Computed values

formula; space group; case; method; remark; result
rhombohedral MoAl5; R-3c; point defect Ni_Al (next to 9 Al and 3 Mo), site fraction 1/40; HSE06 hybrid DFT; doubtful; substitution energy E_sub -0.52 eV
tetragonal CaRu2Zn2B; P4/mmm; point defect Co_Ru, site fraction 1/8; DFT-LDA; -; DOS within ~0.4 eV of EF 0.626 states/eV per atom
tetragonal Zr2Ni2Au; P4/mbm; -; PET-OMat-S (machine-learned potential); -; bulk modulus 147 GPa
monoclinic MgSn2HgTe4; P2/m; point defect V_Sn⁰ (site 2 of 2), 32-site supercell; HSEsol; -; DOS within ~0.4 eV of EF 0.207 states/eV per atom
tetragonal BaAg2Al2(100) surface; P4/nmm; 6.9 Å thick film; r2SCAN meta-GGA; -; "mean NN distance 2.768 angstrom; slab thickness between the outermost nuclei 4.900 angstrom; shortest interatomic distance d_min 2.514 angstrom"
IrO2; P42/mnm; As substituting for O, 1 in 16; r2SCAN meta-GGA; -; DOS within ~0.4 eV of EF 0.461 states/eV per atom
trigonal Ba3In2WO9; P-3m1; point defect V_Ba⁰ (site 2 of 2), 45-atom supercell, referenced to the pure elements; r2SCAN meta-GGA; -; defect formation enthalpy ΔHf 8.87 eV
VB2; -; (10-11)-oriented slab, around 8 angstroms thick, outermost vanadium swapped out for hafnium; HSE06 hybrid DFT; -; calculated electronic band gap 0.00 eV
tetragonal Y2Cu3Zn4Al; P-4m2; point defect Ga_Al, site fraction 1/4; DFT (PBEsol); -; substitution energy E_sub -0.04 eV
orthorhombic Hf3InN; Cmcm; -; HSE12s; -; DOS within ~0.4 eV of EF 0.399 states/eV per atom
triclinic Pd13B2; P-1; -; r2SCAN+SOC; -; DOS within ~0.4 eV of EF 0.920 states/eV per atom
tetragonal Ta2VO6; P4_2/mnm; point defect Mn_V, site fraction 1/4; SCAN0; not the ground state; "calculated widest gap in the density of states around EF 2.381 eV; calculated occupied-unoccupied gap 2.381 eV; total spin magnetic moment of the cell 14 μB; highest spin magnetic moment among all atomic sites 4.585 μB"
orthorhombic GaAlAsSb(010) surface; Pmc2_1; 14.4 Å thick film; r2SCAN meta-GGA; -; IP 4.82 eV
tetragonal Ga2SnTe(110) surface; I-42d; 8.7 Å thick film; DFT-LDA; -; calculated electronic band gap 0.43 eV
trigonal Rb2LiCrI6; P-3m1; -; HSE06 hybrid DFT; -; highest spin magnetic moment among all atomic sites 3.282 μB
Ag6InAl; R-3; neutral In interstitial, 32-atom cell; r2SCAN meta-GGA; -; DOS within ~0.4 eV of EF 0.267 states/eV per atom